Calculated properties

When the (001) surface of Ta4In (I4/m) (3.5 Å film) is calculated with DFT (PBEsol), the specific surface energy is 2.33 J/m^2.

We ran DFT (PBEsol) on a (010)-oriented surface of BaAg5Zn2 (Immm) (3.8 Å thick film) and found that its specific surface energy is 0.94 J/m^2.

We ran r2SCAN+SOC on the (100) surface of YTi2Ir2 (I4/mmm) (6.3 Å film) and found that its specific surface energy is 1.93 J/m^2.

We ran hybrid DFT (HSE06) on a (110)-oriented surface of ScZr4Ru5 (P4/mmm) (9.1 Å thick film) (remark: doubtful: it includes the strain energy of another functional's geometry) and found that its specific surface energy is 2.54 J/m^2.

When the (100) surface of SrAu2Ag2 (I4/mmm) (6.2 Å film) is calculated with DFT (r2SCAN), the specific surface energy is 0.88 J/m^2.

We ran DFT (PBEsol) on a (101)-oriented surface of Zr2TiZn3 (P4/mmm) (9.2 Å thick film) and found that its specific surface energy is 2.12 J/m^2.

We ran vdW-DF3-opt2 on a (100)-oriented surface of AuTlS2 (P4/mbm) (7.4 Å thick film) and found that its specific surface energy is 0.28 J/m^2.

We ran HISS+SOC on the (111) surface of K2IrBr6 (Fm-3m) (5.9 Å film) (remark: doubtful: it includes the strain energy of another functional's geometry) and found that its specific surface energy is 0.06 J/m^2.

We ran PET-OMAD-S (machine-learned potential) on a (10-10)-oriented surface of YCu3Ga2 (P63/mmc) (3.5 Å thick film) and found that its specific surface energy is 1.48 J/m^2.

When a (100)-oriented surface of Sr2Cu2ZnO2S2 (I4/mmm) (7.9 Å thick film) is calculated with DFT (r2SCAN), the specific surface energy is 0.86 J/m^2.

When a (010)-oriented surface of Sb3Te2Se2 (C2/m) (10.7 Å thick film) is calculated with DFT (PBEsol), the specific surface energy is 0.35 J/m^2.

We ran HISS on a (100)-oriented surface of Zr2PtGa2 (P4/mbm) (9.7 Å thick film) (remark: doubtful: it includes the strain energy of another functional's geometry) and found that its specific surface energy is 2.21 J/m^2.

When a (110)-oriented surface of BaPt3As (Cmcm) (10.9 Å thick film) is calculated with DFT (PBEsol), the specific surface energy is 0.87 J/m^2.

When a (110)-oriented surface of wolframite-type iron(II) molybdate (7.1 Å thick film) is calculated with DFT (PBEsol), the specific surface energy is 1.18 J/m^2.

We ran DFT (PBEsol) on the (010) surface of MgCd3S3Se (Cm) (8.3 Å film) and found that its specific surface energy is 0.44 J/m^2.

We ran MACE-MPA-0 (machine-learned potential) on a (11-20)-oriented surface of Y2LuScO6 (P-6m2) (3.6 Å thick film) and found that its specific surface energy is 0.97 J/m^2.

When the (100) surface of TlPbBr3 (Cmcm) (8.7 Å film) is calculated with r2SCAN+rVV10 (remark: doubtful: it includes the strain energy of another functional's geometry), the specific surface energy is 0.29 J/m^2.

We ran r2SCAN+D4+SOC on the (010) surface of CdHg2Zn2Se5 (Imm2) (8.3 Å film) (remark: doubtful: it includes the strain energy of another functional's geometry) and found that its specific surface energy is 0.37 J/m^2.

When a (010)-oriented surface of SrCuMnSe3 (P21/m) (5.9 Å thick film) is calculated with SevenNet-l3i5 (machine-learned potential), the specific surface energy is 0.39 J/m^2.

When the (110) surface of SrAuP (P213) (9.3 Å film) is calculated with PET-OMAD-S (machine-learned potential), the specific surface energy is 0.57 J/m^2.

We ran r2SCAN+rVV10 on a (110)-oriented surface of CaBiO2I (Cmcm) (15.7 Å thick film) and found that its specific surface energy is 0.81 J/m^2.

We ran DFT (LDA) on a (11-20)-oriented surface of Zr2Ni4ZnAl (P-3m1) (10.1 Å thick film) (remark: doubtful: it includes the strain energy of another functional's geometry) and found that its specific surface energy is 2.26 J/m^2.

We ran DFT (PBEsol) on a (010)-oriented surface of Ca2VO4 (Pbam) (13.7 Å thick film) and found that its specific surface energy is 1.31 J/m^2.

When a (100)-oriented surface of Ag2AsSe3 (Imm2) (9.1 Å thick film) is calculated with MS0 (remark: doubtful: it includes the strain energy of another functional's geometry), the specific surface energy is 0.15 J/m^2.

When a (110)-oriented surface of HfV2O6 (C2/m) (12.9 Å thick film) is calculated with MACE-MPA-0 (machine-learned potential), the specific surface energy is 0.73 J/m^2.

We ran DFT (PBEsol) on a (100)-oriented surface of Ca2Pt2In (C2/c) (4.8 Å thick film) and found that its specific surface energy is 1.04 J/m^2.

We ran DFT (r2SCAN) on a (001)-oriented surface of scheelite-type lithium scandium tetrafluoride (10.0 Å thick film) and found that its specific surface energy is 0.54 J/m^2.

We ran r2SCAN+rVV10 on the (010) surface of BiGaO3 (Pmc21) (5.9 Å film) and found that its specific surface energy is 1.30 J/m^2.

When a (11-20)-oriented surface of Co3CuAl2 (P3m1) (6.5 Å thick film) is calculated with DFT (PBEsol), the specific surface energy is 1.93 J/m^2.

We ran hybrid DFT (HSE06) on a (11-20)-oriented surface of Mg2Pb3S3Se2 (R3m) (8.1 Å thick film) (remark: doubtful: the cells may differ in a second way, such as a distortion that only some of them made, so their differences needn't come from the stated change) and found that its specific surface energy is 0.26 J/m^2.

When the (010) surface of HfTa2MoC4 (C2/m) (4.7 Å film) is calculated with r2SCAN+SOC (remark: doubtful: it includes the strain energy of another functional's geometry), the specific surface energy is 3.45 J/m^2.

We ran DFT (LDA) on a (11-20)-oriented surface of LiSrP (P-6m2) (4.2 Å thick film) (remark: doubtful: it includes the strain energy of another functional's geometry) and found that its specific surface energy is 0.66 J/m^2.